compound; symmetry; system; theory; remark; result
OH on Se's site in free-standing monolayer 1T-ZrSe2; -; -; rev-vdW-DF2; "depends on the cell's size; a lower bound, as the guest's own compounds aren't counted; not checked against measurements"; "formation energy for q = 0, Zr-rich, with μ_O set by O₂ gas and μ_H by H₂ gas -4.24 eV; formation energy for q = 0, Se-rich, with μ_O set by O₂ gas and μ_H by H₂ gas -2.30 eV"
amorphous oxide with a metal composition of In:Ga:Zn = 1:1:2; -; "H atom (neighbours Zn at 1.67 Å (which has 3 O), In at 1.81 Å (4 O); nearest O at 2.27 and 2.60 Å) at an O vacancy holding two H (charge +1; as two H on metals; the missing O was bonded to 1 In and 3 Zn; nearest metals Zn at 1.8 Å, Zn at 2.1 Å, In at 2.1 Å, Zn at 2.6 Å and Zn at 3.5 Å)"; r2SCAN meta-GGA; "a learned potential made the glass; this form is never the stable one in HSE06"; "¹H isotropic hyperfine coupling constant 314 MHz; principal hyperfine parameter Aii of ¹H (smallest in magnitude) 311 MHz; ¹H HFCC (intermediate-magnitude principal component) 312 MHz; principal value of A(¹H) with the largest magnitude 320 MHz"
chromium–osmium neutral-atom pair in isolation; -; lowest state identified, atoms colliding head-on, vs. initial relative kinetic energy; scalar-relativistic LDA; "not checked against measurements; lacks spin-orbit coupling, which matters here"; "r_min(E = 1 eV) 1.515 Å; r_min(E = 3 eV) 1.475 Å; r_min(E = 10 eV) 1.379 Å; r_min(E = 30 eV) 1.241 Å; r_min(E = 100 eV) 1.040 Å"
the gas-phase dissociative electron attachment e⁻ + InClBr2 → InBr2 + Cl⁻; -; -; r²SCAN-D4//ωB97X-D3(BJ); not checked against measurements; 0 K thermochemical limit for the reaction 0.00 eV
CoSi2; Fm-3m; free-standing 0.75 nm thick (110) film, 4 atomic layers, 300 K, current along [001]; r2SCAN meta-GGA; not checked against measurements; "ballistic conductance normalised to width 6.40 G₀/nm; G_ballistic/A 0.660 ×10¹⁵ S/m²; specific ballistic conductance (G/A) divided by its bulk value 0.833; σ/σ_bulk (same constant τ) 0.455"
CsCl-type RuAl; -; -; optB88-vdW//rev-vdW-DF2; -; ΔfH at T = 298 K within the harmonic approximation -0.647 eV/atom
the gas-phase reaction GaCl3(thf) → GaCl3 + THF; -; thf: tetrahydrofuran; ωB97M(2)//PBE0-D3(BJ); this method missed its lab check; reaction enthalpy for bond cleavage at 298 K 120.0 kJ mol⁻¹
oxygen vacancy in amorphous indium–gallium–zinc oxide (In:Ga:Zn atomic ratio 5:1:3); -; electron chemical potential at the CBM, ½O₂ as the reservoir; DD-PBE0; "a learned potential made the glass; not checked against measurements"; "sample-to-sample standard deviation of the lowest-energy-site formation energy, charge state +2 0.12 eV; sample-to-sample standard deviation of the lowest-energy-site formation energy, charge state 0 0.19 eV"